formula & space group & case & functional & result \\
\hline
thallium sodium silver oxide (TlNa2AgO2) & I4/mmm, #139 & - & LDA & heat of formation -1.04 eV/atom \\
indium zirconium bromide (In2ZrBr6) & P-31m, #162 & pressure: 3 GPa & r2SCAN+rVV10 & cell length a 7.447 Å; cell parameter along the c axis 5.720 Å; mass per unit volume 4.838 g/cm^3; mean nearest-neighbour distance 2.723 Å; average distance from the Br site to its first coordination shell 2.627 Å \\
cesium iron oxide (Cs3FeO4) & I4/mmm, #139 & - & LAK & magnetic moment 0.63 μB per atom \\
TiPd2Al & P63/mmc & - & r2SCAN & heat of formation -0.71 eV/atom \\